* RuCoAl (space group I4mm): MACE-MPA-0 (machine-learned potential) bulk modulus B 153 GPa
* Ru2Pt2NiAl5 (space group P4mm): MACE-MPA-0 (machine-learned potential) bulk modulus B 192 GPa
* Zn4Se2TeS (space group I-42m): Stillinger-Weber (force field) bulk modulus B 76 GPa
* In4As3P (space group P-43m): PBE bulk modulus B 51 GPa
* HfSiC₂ (space group R3m): SevenNet-l3i5 (machine-learned potential) (remark: doubtful: the cell is unstable against strain in DFT) bulk modulus B 166 GPa
* Cd₂HgS₂Se (space group P3m1): Stillinger-Weber (force field) bulk modulus B 61 GPa
* NiAgIn₄ (space group I422): PBE bulk modulus B 66 GPa
* CuPt-type In₀.₅Ga₀.₅P: PBE bulk modulus B 66 GPa
* ordered RuGe₀.₅Si₀.₅ (space group P2₁): PBEsol bulk modulus B 212 GPa
* AlGa₃TeSeS₂ (space group P1): SevenNet-l3i5 (machine-learned potential) bulk modulus B 29 GPa
* Li₄CdP₂ (space group R-3m): PET-MAD-S 1.6 (machine-learned potential) bulk modulus B 33 GPa
* rocksalt LiCl: PBE bulk modulus B 34 GPa; vs experiment: bulk modulus 31.9 GPa (isothermal, static compression)